Simulation summary

Mg3Zn2S3Se2 (space group Cm) was studied in vdW-DF2, where its E<sub>f</sub> equals -1.3 eV atom⁻¹. orthorhombic YNi<sub>3</sub>Si<sub>2</sub> (space group Cmmm, orthorhombic) was studied in PBEsol, where its E<sub>f</sub> equals -0.8 eV atom⁻¹. Hf3SeS (space group Cmcm) was studied in rev-vdW-DF2 (remark: doubtful: it includes the strain energy of another functional's geometry), where its E<sub>f</sub> equals -1.1 eV atom⁻¹. Within r2SCAN, hexagonal BaSr<sub>2</sub>BPO<sub>3</sub> (space group P6<sub>3</sub>mc, hexagonal) is found to have an E<sub>f</sub> of -2.6 eV atom⁻¹. Within SevenNet-0 (machine-learned potential), tetragonal Ag<sub>2</sub>AlBO<sub>4</sub> (space group I-4, tetragonal) is found to have an E<sub>f</sub> of -1.7 eV atom⁻¹. Within PBEsol, monoclinic PbGeSi (space group C2/m, monoclinic) is found to have an E<sub>f</sub> of 0.3 eV atom⁻¹. Within r2SCAN, NaAgHgSiSeTe3 (space group P1) is found to have an E<sub>f</sub> of -0.4 eV atom⁻¹. Within PBEsol, triclinic ZnCdGe<sub>2</sub>P<sub>3</sub>As (space group P1, triclinic) is found to have an E<sub>f</sub> of -0.1 eV atom⁻¹.